First-principles data

a-Al2O3 between two Mo(110) contacts (6.2 extra O/nm²), Al atom (bonded to 5 O at 1.81 to 1.94 Å; bonded to the added O; 2.6 Å into the amorphous Al2O3 from the electrode's outer plane) at interstitial O (1.1 Å outside the electrode's outer plane) in a stack by r²SCAN ΔSCF (remark: atoms' shifts narrowly missed their lab check; one small model of the interface; the stack has a lower, rebuilt form; the shift's zero is unsure by a few tenths of an eV; the frozen core made Al's shifts 12% off in test molecules) → Al 2p CLS vs. the mean BE 3–5.5 Å from the metal in defect-free a-Al2O3 -0.25 eV
a-ZrO2-coated a-Al2O3, Al atom (bonded to 5 O at 1.83 to 2.03 Å; 1.8 Å from the defect's centre; 1.7 Å into the amorphous Al2O3 from the interface) at an O vacancy (charge +2; 0.1 Å into the amorphous Al2O3 from the interface) in a stack by r²SCAN ΔSCF on HSE06 geometries (remark: atoms' shifts narrowly missed their lab check; one small model of the interface; includes a wider rearrangement of the stack; atoms move off their sites; the defect has rebonded away from its first site; the frozen core made Al's shifts 12% off in test molecules) → ΔBE(Al 2p) vs. the interior mean of defect-free amorphous Al2O3 0.74 eV
sapphire (Al2O3), C-Ca pair (C_O–Ca_Al), charge +1, atom: Al with 3 O at 1.72 to 1.75 Å and 1 C at 1.93 Å, 1.9 Å from the defect by PBEsol ΔSCF on r²SCAN geometries (remark: such values missed their lab check, which had only other elements) → Al 2p BE shift vs. pristine crystal -0.33 eV
a-Al2O3-coated a-SiO2, Al atom (bonded to 3 O at 1.74 to 1.82 Å and 2 Al at 2.54 to 2.84 Å; 1.5 Å from the defect's centre; 4.3 Å into the amorphous Al2O3 from the interface) at an O vacancy (charge 0; 3.7 Å into the amorphous Al2O3 from the interface) in a stack by PBEsol ΔSCF on HSE06 geometries (remark: atoms' shifts narrowly missed their lab check; one small model of the interface; the frozen core made Al's shifts 12% off in test molecules) → ΔBE(Al 2p) vs. the interior mean of defect-free amorphous Al2O3 -1.34 eV, initial-state (IS) core-level shift ΔE_IS of Al 2p, with the mean binding energy inside the defect-free amorphous Al2O3 taken as zero -0.84 eV, Al 2p binding energy shift arising from final-state effects, relative to the average line inside the amorphous Al2O3 in the absence of the defect -0.50 eV
a-Al2O3-coated a-In3GaZn2O8, Al atom (bonded to 4 O at 1.75 to 1.91 Å and 1 F at 1.87 Å; bonded to the added F; 2.2 Å into the amorphous Al2O3 from the interface) at an O vacancy with added F (charge +1; 1.8 Å into the amorphous Al2O3 from the interface) in a stack by PBEsol ΔSCF on HSE06 geometries (remark: atoms' shifts narrowly missed their lab check; one small model of the interface; includes a wider rearrangement of the stack; the frozen core made Al's shifts 12% off in test molecules) → ΔBE(Al 2p) vs. the interior mean of defect-free amorphous Al2O3 0.39 eV, initial-state (IS) core-level shift ΔE_IS of Al 2p, with the mean binding energy inside the defect-free amorphous Al2O3 taken as zero 0.40 eV, Al 2p binding energy shift arising from final-state effects, relative to the average line inside the amorphous Al2O3 in the absence of the defect -0.01 eV
wurtzite AlN in P63mc, Hf on Al's site next to interstitial N, charge 0, atom: Al with 5 N at 1.90 to 1.93 Å, 1.9 Å from the defect by PBEsol ΔSCF on r²SCAN geometries (remark: such values missed their lab check, which had only other elements) → Al 2p BE shift vs. pristine crystal -0.19 eV
Al2O3 on (0001) Al0.25Ga0.75N, Al atom (bonded to 4 O at 1.77 to 1.88 Å; 2.0 Å from the defect's centre; 2.8 Å into the amorphous Al2O3 from the interface at the Ga face (0001) of Al0.25Ga0.75N) at an O vacancy (charge +1; spin moment 1 μB; 3.0 Å into the amorphous Al2O3 from the interface at the Ga face (0001) of Al0.25Ga0.75N) in a stack by HSE06 ΔSCF (remark: atoms' shifts narrowly missed their lab check; one small model of the interface; the glass has partly ordered; the mean of any spin-split line; the frozen core made Al's shifts 12% off in test molecules; includes this model's interface dipole) → Al 2p core-level shift relative to the mean binding energy inside defect-free Al0.25Ga0.75N 0.76 eV